At the r2SCAN level, ZrNiGeAs (P4/nmm) shows a log-log slope of magnetic moment versus volume of -0.47 and an inverse volume compressibility of 139 GPa.

According to r2SCAN, NaCd(CO3)2 (C2/c) has a d_NN(C–O) of 1.26 angstrom, a d_NN(Cd–O) of 2.25 angstrom and a d_NN(Na–O) of 2.32 angstrom.

According to r2SCAN, Cr6US8 (R-3) has a DOS at E_F with SOC of 0.26 per eV per atom.

At the r2SCAN level, orthorhombic SrAuCd (Pnma, #62) shows a C44 of 28.3 GPa, a C55 of 16.7 GPa and a C66 of 22.8 GPa.

According to r2SCAN, Pt5InBi (P4/mmm) has a lightness in the CIE L*a*b* color space of 85, a color coordinate a* of -2, a CIE 1976 b* coordinate of 5 and a metric chroma C*_ab of 5.

At the r2SCAN level, orthorhombic ZnGa₃Al₄ (Pmna, #53) shows an imaginary part of the interband dielectric function at 0.5 eV of 263, an imaginary part of the interband dielectric function at 0.75 eV of 102, an imaginary part of the interband dielectric function at 1 eV of 50, an imaginary part of the interband dielectric function at 1.25 eV of 48, an imaginary part of the interband dielectric function at 1.5 eV of 49 and an imaginary part of the interband dielectric function at 2 eV of 20.

At the r2SCAN level, hexagonal Sc₃AgGa₅ (P-62m, #189) shows a formation energy from the elements of -0.58 eV atom⁻¹.

At the r2SCAN level, monoclinic CsKLiH₃ (P2₁/m, #11) shows a mean Bader charge on cesium atoms of 0.77 e, a mean Bader charge on potassium atoms of 0.79 e, a mean Bader charge on lithium atoms of 0.87 e and a mean Bader charge on hydrogen atoms of -0.81 e.

At the r²SCAN + spin-orbit coupling level, monoclinic TlPaCl₆ (C2/m, #12) shows a spin splitting of the valence band of 0.00 meV, a spin-splitting parameter α of the valence band of 0.00 eV Å, an energy separation of the spin-split conduction bands of 0.00 meV and a spin-splitting coefficient α_CB of 0.00 eV Å.

According to r2SCAN, tetragonal CaAu₅Zn (I-4m2, #119) has a 5d orbital population per Au atom (occupied states) of 9.8, an Au 5d-band center vs. E_F (occupied states) of -4.60 eV, a 3d orbital population per Zn atom (occupied states) of 10 and a Zn 3d-band center vs. E_F (occupied states) of -7.56 eV.

At the r2SCAN level, tetragonal La₂ScPt₄Al₃ (P-4m2, #115) shows a calculated band gap with SOC of 0.00 eV.

According to r²SCAN+U, tetragonal TlVCl₂F (P4/mmm, #123) has an unsigned on-site spin magnetic moment (V, w/ SOC) of 2.21 μ_B.

According to r²SCAN+rVV10, orthorhombic GaSF (Pmn2₁, #31) has a ΔE_hull of 141 meV per atom, a cohesive energy of the solid of 3.95 eV atom⁻¹ and a crystal density of 3.53 g cm⁻³.

According to r²SCAN+rVV10 shifted to the HSE06 gap, monoclinic HgTeCl (C2/m, #12) has a RI at 589 nm (39° from the c axis) of 2.57, an index of refraction at 589 nm along a principal axis tilted 45° from a of 3.02 and a refractive index n_b at 589 nm of 3.60.

At the r²SCAN+rVV10 level, orthorhombic CsPH₂ (Imm2, #44) shows a mean atomic volume of 25.7 A^3/atom.

At the r²SCAN+rVV10 level, FrHfCl14 (P1) shows a calculated full band gap of the gapped spin channel of 2.99 eV.

At the r2SCAN level, orthorhombic BaPtP₂O₇ (Pnma, #62) shows a 5p orbital population per Ba atom (occupied states) of 6.0, a centre of gravity of the occupied Ba 5p states with respect to the top of the valence band of -13.09 eV, a 5d orbital population per Pt atom (occupied states) of 8.4, a centre of gravity of the occupied Pt 5d states with respect to the top of the valence band of -3.06 eV, a 3p orbital population per P atom (occupied states) of 1.0 and a centre of gravity of the occupied P 3p states with respect to the top of the valence band of -7.89 eV.

According to r²SCAN+rVV10, In3SnSe4 (I4/mmm) has a reflectance at a wavelength of 450 nm of 45 %, a reflectance at a wavelength of 550 nm of 33 %, a reflectance at a wavelength of 633 nm of 32 % and a reflectance at a wavelength of 650 nm of 34 %.

At the r2SCAN level, tetragonal NiRuAl₂ (P4/mmm, #123) shows a mean Bader charge on nickel atoms of -1.44 e, a mean Bader charge on ruthenium atoms of -2.49 e and a mean Bader charge on aluminum atoms of 1.96 e.

At the r²SCAN+U level, Sr5Ca3Mn5Ti3O24 (P1) shows a 300 K effective density of valence-band states N_V of 2.2e+20 cm⁻³, an energy separation to the next valence band of the same spin of 0.00 eV and an energy offset to the valence-band maximum of the other spin channel of 0.02 eV.

According to r2SCAN, orthorhombic YMnGe (Pnma, #62) has a 4d orbital population per Y atom (occupied states) of 2.2, an Y 4d-band center vs. E_F (occupied states) of -2.20 eV, a 3d orbital population per Mn atom (occupied states) of 5.5, a Mn 3d-band center vs. E_F (occupied states) of -3.29 eV, a 4s orbital population per Ge atom (occupied states) of 1.4 and a Ge 4s-band center vs. E_F (occupied states) of -9.04 eV.

According to r²SCAN+rVV10, MgTe (P63/mmc) has a hole effective mass in the ab plane of 1.6 mₑ and a hole effective mass along c of 0.38 mₑ.

According to r2SCAN, MgAg2Cd (Fm-3m) has an ω_p of 8.72 eV, a v_F,rms of 14.4 ×10⁵ m/s and an interconnect figure of merit ρλ of 9.42 ×10⁻¹⁶ Ω m².

According to r²SCAN + spin-orbit coupling, cubic Cs₂NaGdAt₆ (Fm-3m, #225) has an orbital moment of Gd for a-axis magnetisation of 0.064 μ_B.

At the r2SCAN level, tetragonal SrNiIrB₂ (I-4m2, #119) shows a formation energy from the elements of -0.48 eV atom⁻¹.

According to r2SCAN, tetragonal Sr₂MgPd₃Sb₄ (P-4m2, #115) has a mean Bader charge on strontium atoms of 1.44 e, a mean Bader charge on magnesium atoms of 1.57 e, a mean Bader charge on palladium atoms of -0.73 e and a mean Bader charge on antimony atoms of -0.56 e.

At the r2SCAN level, monoclinic RbLiMoO₄ (Cc, #9) shows a hole effective mass along c of 4.8 mₑ, a b-axis hole mass m_h,b of 13 mₑ and a hole effective mass along a* of 26 mₑ.

At the r2SCAN level, triclinic SrCdAs₂O₇ (P-1, #2) shows a 4d orbital population per Cd atom (occupied states) of 9.9, a centre of gravity of the occupied Cd 4d states with respect to the top of the valence band of -5.85 eV, a 4s orbital population per As atom (occupied states) of 0.5, a centre of gravity of the occupied As 4s states with respect to the top of the valence band of -8.30 eV, a 4p orbital population per As atom (occupied states) of 1.2 and a centre of gravity of the occupied As 4p states with respect to the top of the valence band of -4.47 eV.

According to r2SCAN, monoclinic Mo₂RhPt₆ (C2/m, #12) has a Pt–Pt nearest-neighbor distance of 2.70 angstrom, a d_NN(Rh–Pt) of 2.70 angstrom and a d_NN(Mo–Pt) of 2.71 angstrom.

At the r2SCAN level, orthorhombic La₃Sc₂Ag₃ (Immm, #71) shows a mean Bader basin volume V_Bader of La of 26.5 Å^3, a mean Bader basin volume V_Bader of Sc of 20.9 Å^3 and a mean Bader basin volume V_Bader of Ag of 31.5 Å^3.

According to r2SCAN, ScCu (Cmcm) has a reflectance at a wavelength of 450 nm of 40 %, a reflectance at a wavelength of 550 nm of 52 %, a reflectance at a wavelength of 633 nm of 64 % and a reflectance at a wavelength of 650 nm of 65 %.

According to r²SCAN+rVV10, monoclinic SrPuI₄ (C2/m, #12) has a mean Bader charge on strontium atoms of 1.53 e, a mean Bader charge on plutonium atoms of 1.43 e and a mean Bader charge on iodine atoms of -0.74 e.